Compound, Symmetry, Method, Cell volume per atom [A^3/atom]
Bi11Sc12TaO48, C2, r²SCANh, 12.4
LuPdIn, P-62m, r²SCAN, 20.7
Fe7Ni2, P-3m1, r²SCAN, 11.6
Na2Ti3O7-type Li2Ti3O7, -, r²SCAN, 10.9